First-principles data

HSE06 predicts that orthorhombic ordered GaSb<sub>0.75</sub>As<sub>0.25</sub> (Pmn2<sub>1</sub>, orthorhombic) has a computed band gap of 0.8 eV. Experiment gives GaSb0.75As0.25 (alloy, F-43m) a band gap of 0.68 eV (polycrystal, 300 K, optical).